r2SCAN predicts that an O atom (neighbours Ga at 1.83 Å (which has 4 O), Ga at 1.94 Å (5 O), Ga at 2.09 Å (5 O); 1.63 Å from the defect) at an O vacancy (charge +2; the missing O was bonded to 3 Ga; nearest metals Ga at 1.9 Å, Ga at 1.9 Å, Ga at 2.0 Å, Ga at 3.1 Å and Ga at 3.2 Å) in amorphous Ga2O3 (remark: such values missed their lab check; a learned potential made the glass) has a NQCC C_Q for ¹⁷O of 4.85 MHz and an asymmetry ηQ of the quadrupole coupling tensor of 0.19. LAK on r2SCAN geometries predicts that an O atom (bonded to 3 Ga; 3.74 Å from the defect) at interstitial H (charge -1; as a hydroxyl; nearest metals Ga at 2.6 Å, Ga at 2.6 Å, Ga at 2.8 Å, Ga at 2.8 Å and In at 3.0 Å) in amorphous In-Ga oxide (In:Ga = 1:5) (remark: such values missed their lab check; a learned potential made the glass; the structure isn't a minimum in HSE06; metals trap two of the electrons, and in HSE06 such forms are almost never as stable as charge +1; includes a lasting rearrangement of the glass) has a NQCC C_Q for ¹⁷O of 5.98 MHz.